Simulation summary

compound, symmetry, theory, remark, E_f [eV atom⁻¹]
Ru2PtCuAl2, #5, SOGGA11, -, -0.38
LiSnP, #156, HSE06, doubtful: it includes the strain energy of another functional's geometry, -0.33
LaCuNiP2, #119, GGA-PBEsol, -, -0.93
ScHfIr2, Cmmm, mBEEF, -, -1.02
Y3Lu3WO12, #146, BLYP, doubtful: it includes the strain energy of another functional's geometry, -3.49
LaAuO2, #166, r²SCAN, -, -2.37
YNiAl2, #63, HSE06, -, -0.72
V4GePN2, #187, r2SCAN+rVV10, -, -0.95